At the HSE06 level, O7Sb2Zn2 in C2/m shows a ΔH_f of -1.33 eV/atom.
According to PET-OMAD-S (machine-learned potential), Pb3S4Sn in R-3m (remark: without LO-TO splitting) has a highest-frequency Γ mode without LO–TO splitting of 220 cm^-1.